[r2SCAN+rVV10] fluorinated rutile GeO2(110), with 5.6 terminal F and 5.6 bridging F per nm², etch step *GeF2 + *O + HF(g) + H2O(g) → *GeF2-F + *O-H + H2O(g) (HF splitting its H-F bond over GeF2 and O, with H2O as the proton's relay), at a site with one Ge that starts bonded to O at 1.84, O at 1.84, O at 1.86, O at 1.86, F at 1.92 and F at 1.92 Å, 1.07 nm² cell (remark: other bonds change too; sensitive to the slab's thickness): zero-point correction to the reaction energy (from the separated reactants to the separated products) = 0.15 eV
[rev-vdW-DF2] bare WC(0001), ending in W, ordered monolayer of the carboxylic acid C11H5F17O2 (R-COOH → RCOO* + ½ H2, R = 1H,1H,2H,2H-perfluorodecyl), 2.28 molecules per nm², 1 per cell (remark: not checked against measurements; a carboxylate has bent over, and binds through its carbon too): reaction energy per molecule (from the uncoated surface and the gas, negative if favourable) = -2.36 eV, reaction energy per area (from the uncoated surface and the gas, negative if favourable) = -5.4 eV/nm²
[rev-vdW-DF2//r2SCAN+rVV10] bulk solid SrF2 (Fm-3m), etch reaction SrF2(s) + 2 Hacnac(g) → Sr(acnac)2(g) + 2 HF(g) (acnac = 4-iminopent-2-en-2-olate) (remark: only r2SCAN+rVV10 has a lab check's verdict): overall reaction energy per atom removed = 4.27 eV
[harmonic transition-state theory on r2SCAN+rVV10//rev-vdW-DF2] the reaction CO2* → CO* + O* on Rh(211) precovered with 9.4 CO per nm², 1.07 nm² cell (remark: the same calculation in rev-vdW-DF2 missed its lab check on clean surfaces' barriers; the slab's lower magnetic state isn't used): log10 of the forward rate constant in s⁻¹ (200 °C) = -1.5, log10 of the forward rate constant in s⁻¹ (300 °C) = 0.7, log10 of the forward rate constant in s⁻¹ (400 °C) = 2.2, log10 of the backward rate constant in s⁻¹ (300 °C, per site at unit coverages) = 3.7, log10 of the reaction probability per collision from the gas (300 °C, if the layer doesn't block it) = -11.4
[LAK on r2SCAN geometries] a-InGaZnO (In:Ga:Zn = 3:1:2), O atom (bonded to 3 In and 1 Zn; 3.24 Å from the defect) at interstitial H (charge +1; as a hydroxyl; nearest metals In at 2.4 Å, In at 2.4 Å, Ga at 2.4 Å, Zn at 2.6 Å and Zn at 3.2 Å) (remark: such values missed their lab check; a learned potential made the glass): quadrupole coupling C_Q of ¹⁷O = -1.38 MHz
[RPBE on rescaled PBEsol geometries] platinum (Pt) (Fm-3m), (301) face, unreconstructed, vicinal to (100) (remark: not checked against measurements): surface energy = 1.6 J/m2 [experiment: Pt (Fm-3m): mean surface energy = 2.28 J/m² (solid at melting point)]
[HSE06] monoclinic zirconia (P21/c), defect pair of a substitutional tantalum impurity at the zirconium site and a substitutional hafnium impurity at the zirconium site, charge 0, spin 1/2, about C1 symmetry, nucleus: Zr with 7 O at 2.05 to 2.29 Å, 3.44 Å from the atom with the most spin (remark: hardly checked against measurements for such a metal; the isotropic part is numerically unsure by about 3 MHz; the isotropic part lacks core polarization): principal ⁹¹Zr hyperfine value (smallest in size) = -11.6 MHz, principal ⁹¹Zr hyperfine value (middle in size) = -13.3 MHz, principal ⁹¹Zr hyperfine value (largest in size) = -13.9 MHz
[r2SCAN] orthorhombic Pmc2₁ MgZnO2 with Cl at 2.6×10²¹ cm⁻³ on 6.25% of O sites, ordered alloy, periodic array of neutral dopants, site beside 2 Mg and 2 Zn, at the undoped r2SCAN lattice, site symmetry m, no spin-orbit coupling (remark: not checked against measurements; another form is close in energy, and other methods may prefer it): shift of the valence band edge on doping (aligned at the host's cores) = -0.119 eV, spectral weight kept by the valence band edge = 88 %, share of the valence band edge on Cl = 1.0 %, shift of the conduction band edge on doping (aligned at the host's cores) = 0.032 eV, spectral weight kept by the conduction band edge = 96 %, share of the conduction band edge on Cl = 3.1 %
[LAK on r2SCAN geometries] amorphous InGaO_x (In/Ga = 2/1), O atom (bonded to 3 In and 1 Ga; to 2 In and 1 Ga without the defect; 3.87 Å from the defect) at interstitial H (charge +1; as a hydroxyl; nearest metals In at 2.5 Å, In at 2.6 Å, Ga at 2.6 Å, In at 3.0 Å and In at 3.3 Å) (remark: such values missed their lab check; a learned potential made the glass): quadrupole coupling C_Q of ¹⁷O = -3.15 MHz
[transition-state theory on rev-vdW-DF2//r2SCAN+rVV10] amorphous SiO2 with an areal fluorine density of 4.1 atoms/nm², etch step (*O)SiF3 + COF2(g) → *OCOF + SiF4(g) (COF2 breaking the last Si-O back bond; once the site has reacted with 2 HF), at the Si that starts bonded to F at 1.56, F at 1.57, F at 1.57 and O at 1.60 Å, whose 1.60 Å bond breaks, 1.45 nm² cell (remark: r2SCAN+rVV10 missed its lab check on barriers; one patch of a glass that a learned potential made; one site of one small amorphous model; the surface is metastable, as it has a lower form): log10 of the rate of crossing the barrier in s⁻¹ (from the gas at 1 Torr, per free site, 25 °C) = -33.8, log10 of the rate of crossing the barrier in s⁻¹ (from the gas at 1 Torr, per free site, 250 °C) = -19.5, log10 of the rate of crossing the barrier in s⁻¹ (from the gas at 1 Torr, per free site, 600 °C) = -11.8, log10 of the rate constant of crossing the barrier in s⁻¹ (from the adsorbed state, 25 °C) = -27.3, log10 of the rate constant of crossing the barrier in s⁻¹ (from the adsorbed state, 250 °C) = -11.3, log10 of the rate constant of crossing the barrier in s⁻¹ (from the adsorbed state, 600 °C) = -2.8
[HISS] ZnTe (F-43m), Ge on Zn's site, net spin 1 μB at charge +1 and 0 μB at charge 0 (remark: such values missed their lab check): emission width at 0 K (electron capture at charge +1) = 0.17 eV, emission width at 0 K (hole capture at charge 0) = 0.15 eV
[r2SCAN with half a core hole] a-InGaZnO (In:Ga:Zn = 5:1:3), O atom (of a hydroxyl; neighbours In at 2.12 Å (which has 5 O), In at 2.25 Å (6 O), In at 2.44 Å (6 O); H at 1.042 Å; 1.04 Å from the defect) at interstitial H (charge +1; as a hydroxyl; nearest metals In at 2.6 Å, In at 2.6 Å, In at 2.7 Å, In at 2.7 Å and In at 2.8 Å) (remark: such values missed their lab check; a learned potential made the glass): shift of the onset of the O K-edge absorption (relative to the same atom without the defect) = 1.42 eV, shift of the centroid of the O K-edge absorption (relative to the same atom without the defect) = 1.82 eV
[binary-encounter-Bethe (BEB) theory on Hartree-Fock orbitals with an ωB97M-V threshold] gaseous GaCl3(PMe3), name: trichloro(trimethylphosphine)gallium (remark: this method missed its lab check): peak total electron-impact ionization cross section = 23.1 Å²
[optB88-vdW//rev-vdW-DF2] reaction Ti(CH2)(CH3)Cp2* → Ti(CH3)Cp2* + CH2* on Si-terminated C49-TiSi2(021) (axes a < c < b) (remark: the same calculation in rev-vdW-DF2 missed its lab check): activation barrier from the adsorbed reactant = 0.78 eV
[PBEsol on HSE06 geometries] monoclinic hafnium oxide, defect pair of a substitutional tungsten impurity at the hafnium site and a substitutional scandium impurity at the hafnium site, charge -1, spin 1, about C1 symmetry: net spin on all the Hf atoms = 0.12 electrons, net spin on all the O atoms = 0.50 electrons, net spin on all the Sc atoms = 0.01 electrons, net spin on all the W atoms = 1.37 electrons
[r2SCAN on r2SCAN+rVV10 geometries] (OH + H)/Si0.5Ge0.5(100) (Si–OH and Ge–H on each dimer, alternate sides of the row), Ti atom (in C6H18N3Ti; bonded to 3 N, and to O of the surface) of the adsorbed product of the step O-H* + Ti(NMe2)4 → O-Ti(NMe2)3* + HNMe2, coverage 0.82 per nm² (remark: one random arrangement of the alloy; the product may have lower forms): Bader charge of Ti (ground state) = 2.07 e
[r2SCAN] amorphous GaZnO_x (Ga/Zn = 1/1), Ga atom (bonded to 4 O; 2.36 Å from the defect) at an O vacancy holding two H (charge +2; as one H on metal and a hydroxyl; the missing O was bonded to 2 Ga and 1 Zn; nearest metals Zn at 1.7 Å, Ga at 1.8 Å, Ga at 3.0 Å, Ga at 3.1 Å and Ga at 3.6 Å) (remark: such values missed their lab check; a learned potential made the glass; includes a lasting rearrangement of the glass): quadrupole coupling C_Q of ⁷¹Ga = 18.3 MHz, field-gradient asymmetry η = 0.47
[RPBE on rescaled rev-vdW-DF2 geometries] P_ad on Mo3Si(110) (Si termination), 1.5 P atoms/nm², most stable site (remark: the same calculation in rev-vdW-DF2 missed its lab check on pure metals): adsorption energy (P taken from gaseous PH3 minus 3/2 H2, negative if exothermic) = -0.95 eV
[RPBE + harmonic transition-state theory on rescaled r2SCAN geometries and vibrations] pentatitanium trisilicide (Ti5Si3) (P63/mcm), B_{i} diffusion, in the slowest direction, within the (001) plane (remark: not checked against measurements): log10 of the diffusivity in m²/s (100 °C) = -46.2, log10 of the diffusivity in m²/s (400 °C) = -27.8, log10 of the diffusivity in m²/s (800 °C) = -19.3, activation energy of diffusion (Arrhenius slope at 400 °C) = 3.05 eV, log10 of the diffusion prefactor D0 in m²/s (400 °C) = -5.0
[r2SCAN ΔSCF on HSE06 geometries] 4H-SiC(1-100) with an overlayer of SiO2, C atom (bonded to 1 H at 1.10 Å and 3 Si at 1.86 to 1.87 Å; bonded to the added H; 1.1 Å into the 4H-SiC from the interface) at interstitial H (charge 0; spin moment 1 μB; 0.1 Å into the 4H-SiC from the interface) in a stack (remark: atoms' shifts narrowly missed their lab check; one small model of the interface; the mean of any spin-split line): core-level C 1s binding-energy shift (relative to the same atom without the defect) = -0.10 eV
[PBEsol] H–Si(100)(2×1) with one Si–H bond per dimer atom, band of the rock of CH3 bonded to N (the 3rd highest in wavenumber of 3 such; 4 modes per cell) at the reacting site after the step Si-H* + HfCp(NMe2)3 → Si-Hf(C5H5)(NMe2)2* + HNMe2, 1.2 nm² cell (remark: not checked against measurements; the product may have lower forms): infrared intensity (per cell, field normal to the surface) = 0.2 km/mol
[r2SCAN+rVV10//rev-vdW-DF2] Hf(NH)Br4* fragmentation step giving HfBr4* + NH* on a HfN(100) slab with an Hf/N mixed termination (remark: this method puts whole depositions too far uphill): reaction energy (each species adsorbed separately) = 0.95 eV
[r2SCAN on r2SCAN+rVV10 geometries] β-Si3N4 (0001) with surface densities of 6.0 nm⁻² for NH2 and 6.0 nm⁻² for NH, Si atom (in Cl4Si2; bonded to Cl and Si, and to N of the surface) of the adsorbed product of the step N-Si(SiCl3)Cl2* + H → N-Si(SiCl3)Cl* + HCl (earlier: Si2Cl6 binds at N-H and loses Cl as HCl; SiCl3 = trichlorosilyl), coverage 0.67 per nm² (remark: the product may have lower forms): Bader charge of Si (ground state) = 1.71 e, local spin moment of Si (ground state) = 0.23 μB
[r2SCAN with HSE06 band edges] ordered Mg0.5Zn0.5O (Pmc21), substitutional sulfur impurity at the oxygen site, an ordered alloy, on the 2a site with 2 Mg + 2 Zn neighbours at a mean 1.98 Å, in the growth that favours it most, with chemical potentials relative to the elements of -0.7 eV for S and -2.02 eV for O (remark: the host itself is unstable; the chemical potentials are unsure; not checked against measurements): formation energy with Fermi level at valence band top (charge +2) = 0.11 eV, formation energy with Fermi level at valence band top (charge +1) = 0.51 eV, formation energy with Fermi level at valence band top (charge 0) = 1.39 eV, formation energy with Fermi level in mid gap = 1.39 eV
[RPBE ΔSCF on r2SCAN+rVV10 geometries] clean TiN(100) surface, surface Ti atom (bonded to 5 N, and to C of the adsorbate; 0.1 Å below the adsorbate-free surface's top heavy atom) beside intact adsorbed CF2, coverage 0.86 per nm² (remark: its lab check passed, but had no case like this; its calibration, in a metal, may not carry over): core-level Ti 2p3/2 binding energy (from the Fermi level, calibrated to one measured line) = 454.82 eV
[rev-vdW-DF2] reaction Al(N(CH3)2)2(Me-amd)* → Al(N(CH3)2)2* + Me-amd* on Al/Cu-terminated η2-CuAl(001) (axes b < c < a), Me-amd: N,N'-dimethylacetamidinate (remark: this method missed its lab check; the barrier may be too low, as DFT didn't follow the whole path): activation barrier from the adsorbed reactant = 0.87 eV, energy of the transition state relative to the gas-phase reactant = -2.18 eV
[HSE06] O monovacancy close to the am-SiO2/beta-Ga2O3(-201) heterointerface, 3.0 Å into the β-Ga2O3 from interface 2, at a site bonded to 4 Ga (remark: one site in one model): net spin moment (charge state 0) = 0.00 μB, shortest distance across the vacancy, Ga-Ga (charge state 0) = 2.52 Å
[r2SCAN+rVV10] Ce-substituted Pca2₁ ZrO2, 6.25% of cation sites, (001) film at +3% biaxial strain, one quasi-random Zr30Ce2O64 cell, uniform polarization reversal with oxygen crossing the cation planes, through Pbcm: mean travel of the anions relative to the cations = 0.791 Å, effective charge of an anion over its travel = -2.11 e
[ωB97X-D3(BJ)] gaseous S(OEt)2⁺, doublet, cation of: diethoxosulfur: shortest S-O distance (center to ligand) = 1.529 Å, longest S-O distance (center to ligand) = 1.556 Å, O-S-O angle = 105 degrees
[ωB97X-D3(BJ)] transition state of the gas-phase ligand exchange Ni(acac)2 + SiH2I2 → Ni(acac)I + SiH2IOC(CH3)(CHC(CH3)(O)), triplet path; acac: acetylacetonate: Ni-O distance (breaking bond) = 1.98 Å, Ni-O Mayer bond order (breaking bond) = 0.73, Si-I distance (breaking bond) = 2.70 Å, Si-I Mayer bond order (breaking bond) = 0.73, Ni-I distance (forming bond) = 2.61 Å, Ni-I Mayer bond order (forming bond) = 0.60
[DD-RSH-CAM + a hydrogenic model with r2SCAN's band mass] arsenic triselenide (As2Se3) (C2/m), substitutional strontium impurity at the arsenic site, on the 4i site with 3 Se neighbours at a mean 2.47 Å (remark: this method missed its lab check): transition level above valence band (0/-1) = 0.00 eV, transition level below conduction band (0/-1) = 0.94 eV
[PBEsol] Sb6/Al(111), lowest form found, unreacted with the surface (remark: the same calculation in r2SCAN+rVV10 missed its lab check): binding energy per atom against isolated adatoms (positive if bound) = -0.16 eV, energy to detach one atom as an isolated adatom = -0.18 eV, binding energy per atom against free atoms (positive if bound) = 3.40 eV, energy to split into adsorbed clusters of 4 and 2 atoms = -0.05 eV, energy to split into adsorbed clusters of 3 and 3 atoms = -0.23 eV